First-principles data

With r²SCAN on r²SCAN+rVV10 geometries, we obtain for the reaction Si-O + H2 → Si-H + H-O of one molecule with one Si-O bond in a-Hf2Si2O5N2 (minimum over the sampled bonds of this type) (remark: the same calculation in r2SCAN+rVV10 missed its lab check on reaction energies; a learned potential made the glass; the search is unsure in glasses with a metal) an overall reaction energy from the free gas molecule and guest-free glass to the product (negative if downhill) of 0.19 eV.

Calculations on an F atom (bonded to Hf of the surface; F-surface Hf 1.90 Å) of reacted NF3 (split into NO (with O from the slab, with no bond to the surface) and 3 × F (on Hf)) on F-terminated monoclinic HfO2(001) (7.6 bridging F/nm²) (0.95 nm⁻² coverage) with r²SCAN ΔSCF on r²SCAN+rVV10 geometries (remark: its lab check passed, but had no case like this; one of several forms of this termination; the surface is metastable, as it has a lower form; other products may be lower) yield a F 1s BE (vs. E_vac of the adsorbate-free surface, one-point calibration to experiment) of 689.73 eV.